Formula & Symmetry & Theory & Remark & Highest-frequency Γ mode without LO–TO splitting [cm^-1] \\
\hline
Mg2Zn2SnPbO8 & C2/m & PBEsol & without LO-TO splitting & 602 \\